DFT results

With DFT (PBEsol), we obtain for Ag$_2$Cd$_2$Pt (Cm, monoclinic) a density of states within about 0.4 eV of the Fermi energy of 0.315 states/eV per atom and a PtAg$_4$–PtCd$_4$ mixing energy (I4/m endmembers as reference) of -62.07 meV/atom.
With hybrid DFT (HSE06), we obtain for In$_3$Hf$_2$Mg (Cmmm, orthorhombic) a calculated bandgap energy of 0.00 eV.
With DFT (r2SCAN), we obtain for $\mathrm{Al_{Si}}$ in Sc$_5$SiS$_4$ (I4/m, tetragonal) (1 out of 4) a density of states within about 0.4 eV of the Fermi energy of 0.404 states/eV per atom.
With DFT (r2SCAN), we obtain for a (0001) film of Pt2Cu (about 13 Å thick, with Au for the outermost Pt) a density of states within about 0.2 eV of the Fermi energy of 0.431 states/eV per atom.
With DFT (LDA), we obtain for a neutral Pd-on-Zr antisite in ZrPd3 (I4/mmm) (32-atom cell) a density of states within about 0.4 eV of the Fermi energy of 0.526 states/eV per atom.
With hybrid DFT (HSE06), we obtain for $\mathrm{S_{O}}$ in BaH$_4$O$_2$Br$_2$ (C2/c, monoclinic) (1 out of 16) a unit-cell parameter a of 10.58 angstrom, a lattice constant b of 7.252 angstrom, a unit cell dimension c of 8.533 angstrom, a mean dopant-site bond length (CN = 2) of 1.354 angstrom and a ΔV$_{atom}$/V$_{atom}$ of 2.116 %.
In experiments on undoped SnSe2 (CdI2 type (C6), P-3m1), the band gap is 1.0 eV (indirect). With HSE06+D3, we obtain for $\mathrm{Hf_{Sn}}$ in 1T-stannic selenide (P-3m1, trigonal) (11.1% Hf doping) a calculated largest eigenvalue gap in the neighborhood of the Fermi level of 1.279 eV and a calculated HOMO-LUMO energy gap ΔE$_{HL}$ of 1.279 eV.
With HSEsol, we obtain for InPd$_2$BaGe (P4/nmm, tetragonal) a density of states within about 0.2 eV of the Fermi energy of 0.520 states/eV per atom.
With MACE-MPA-0 (machine-learned potential), we obtain for CrMo$_4$Nb (P4/mmm, tetragonal) a VRH shear modulus G of 104.0 GPa, an aggregate Young's modulus Y (VRH) of 278.9 GPa, a second-order elastic constant C$_{11}$ of 494.9 GPa, a second-order elastic constant C$_{12}$ of 175.4 GPa, a second-order elastic constant C$_{13}$ of 184.9 GPa and a second-order elastic constant C$_{33}$ of 540.4 GPa.
Calculations on a neutral Si vacancy in Ba2CuGeSi2 (Fmmm) (24-atom cell) with DFT (r2SCAN) yield a mean radial displacement of the defect's first coordination shell (positive outward) of 0.224 angstrom and a maximum displacement of a host atom from its unrelaxed position of 0.431 angstrom.
Calculations on $\mathrm{Zr_{Ta}}$ in BiTaLi$_2$O$_6$ (R3, rhombohedral) (1 out of 7) with hybrid DFT (HSE06) yield a net μ$_{spin}$ per cell of 1 μ_B.
Calculations on $\mathrm{Fe_{Ga}}$ (next to 6 Ga and 6 Ti) in Ga$_2$TaTi$_3$N$_2$ (P3m1, trigonal) (1 out of 8) with HSE03 yield a density of states within about 0.4 eV of the Fermi energy of 0.350 states/eV per atom, a spin polarization near E$_F$ of 4.46 %, a net μ$_{spin}$ per cell of 1.887 μ_B and a max. atomic spin moment m$_s$ of 3.258 μ_B.
Calculations on a (1 1 0)-oriented surface of AlPt$_5$ (P4/mmm, tetragonal) (9.8 Å slab) with mBEEF (remark: doubtful: it includes the strain energy of another functional's geometry) yield a surface energy of 1.88 J/m².
Calculations on SrO$_3$ (Aea2, orthorhombic) with DFT (PBEsol) yield an electron band mass of 1.25 m_e.
With BEEF-vdW, we obtain for a (1 1 0)-oriented surface of Ti$_3$Ca$_2$O$_8$ (C2/m, monoclinic) (10.4 Å slab) an electron affinity of 3.31 eV.
Calculations on $\mathrm{Zn_{Ag}}^{0}$ (next to 12 Ag, 1 Ca and 1 Zn) in ZnAg$_{11}$Ca (P-1, triclinic) (26-site supercell) with DFT (r2SCAN) yield a density of states within about 0.4 eV of the Fermi energy of 0.308 states/eV per atom.